Computed values

Crystal & Space group & Case & Functional & Result \\
\hline
intermetallic CeCuCd & P-62m & - & r2SCAN & density of states within about 0.2 eV of the Fermi energy 1.860 states/eV per atom; spin polarization near EF 56.16 %; largest single-site spin moment (m_max) 0.820 Bohr magnetons \\
CoPtPdSi3 & P4mm & at 20 GPa & PBEsol & density of states within about 0.2 eV of the Fermi energy 0.464 states/eV per atom \\
Y4C3 (yttrium carbide) & R-3m & P = 4 GPa & r2SCAN & density of states within about 0.2 eV of the Fermi energy 0.587 states/eV per atom \\
intermetallic Co3PtCu3 & Imm2 & - & LDA & density of states within about 0.2 eV of the Fermi energy 1.018 states/eV per atom; spin polarization near EF -66.40 %; largest single-site spin moment (m_max) 1.528 Bohr magnetons \\